Within r2SCAN+DMFT on the frontier bands at 600 K, paramagnetic, NbNiO₆Sr₂ (space group P4/m, no. 83) (bands: r2scan, kelvin: 600) is found to have a band gap in the paramagnetic state (frontier-band DMFT) of 0.0 eV, a single-axis long-lived local moment of the paramagnetic phase with the frontier bands treated in DMFT of 0.7 μB and a single-axis instantaneous local moment (frontier-band DMFT) of 1.02 μB. LiO₂Ti (space group I4₁/amd, no. 141) (bands: r2scan, kelvin: 600) was studied in r2SCAN+DMFT on the frontier bands at 600 K, paramagnetic, where its band gap in the paramagnetic state (frontier-band DMFT) equals 0.0 eV, its single-axis long-lived local moment of the paramagnetic phase with the frontier bands treated in DMFT equals 0.2 μB and its single-axis instantaneous local moment (frontier-band DMFT) equals 1 μB. Within PBEsol+DMFT on the frontier bands at 600 K, paramagnetic, Ba2VO4 (space group I4/mmm) (kelvin: 600) is found to have a band gap in the paramagnetic state (frontier-band DMFT) of 1.5 eV, a single-axis long-lived local moment of the paramagnetic phase with the frontier bands treated in DMFT of 1 μB and a single-axis instantaneous local moment (frontier-band DMFT) of 0.99 μB. CrGdO₄ zircon (kelvin: 600) was studied in PBEsol+DMFT on the frontier bands at 600 K, paramagnetic, where its band gap in the paramagnetic state (frontier-band DMFT) equals 2.5 eV, its single-axis long-lived local moment of the paramagnetic phase with the frontier bands treated in DMFT equals 1 μB and its single-axis instantaneous local moment (frontier-band DMFT) equals 1 μB.